{"formula": "cubic ScAgCuAl", "sg": "F-43m", "xc": "rMS-RPBEl", "electronic density of states near the Fermi level (within about 0.2 eV) [states/eV per atom]": 0.404, "⟨vF⟩ [10⁵ m/s]": 5.926}